Calculated properties

## CHCHC(ads) on Al3Ti(110) with Al termination
rev-vdW-DF2 results
shortest bond from adsorbate C to surface Al: 1.94 Å
shortest bond from adsorbate C to surface Ti: 2.20 Å
longest C-C bond length within the adsorbate: 1.44 Å
longest C-H bond length within the adsorbate: 1.12 Å

## Pt(MeCp)Me3 adsorbed on amorphous Al2O3 with 7.2 F per nm², adsorbed as the whole molecule, 0.90 per square nanometre
r2SCAN+rVV10 results
remark: one small patch, and a learned potential made the glass; the surface is metastable, as it has a lower form
shortest bond from adsorbate C to surface Al: 2.29 Å
largest change in Pt-C bond length on adsorption: 0.081 Å
largest change in C-C bond length on adsorption: 0.031 Å

## atomic C adsorbed on Al-terminated θ-CuAl2(001) precovered with 10.9 O per nm², supercell area of 1.46 nm²
rev-vdW-DF2 results
remark: the surface itself rearranges; the layer rearranges into a higher form than its reference, and a lower one may exist; the layer has a lower arrangement that the search missed; may include a further rebuilding of the surface
shortest bond from adsorbate C to surface Al: 1.88 Å
shortest bond from adsorbate C to surface Cu: 2.21 Å

## CH3CHCHC on the mixed aluminum/scandium-terminated Al3Sc (111) surface
rev-vdW-DF2 results
shortest bond from adsorbate C to surface Al: 1.97 Å
shortest bond from adsorbate C to surface Sc: 2.25 Å
longest C-C bond length within the adsorbate: 1.50 Å
C-H bond length within the adsorbate: 1.10 Å

## CH2CCH2(ads) on RuAl(100) with Al termination
rev-vdW-DF2 results
shortest bond from adsorbate C to surface Al: 2.06 Å
C-H bond length within the adsorbate: 1.10 Å
C-C bond length within the adsorbate: 1.42 Å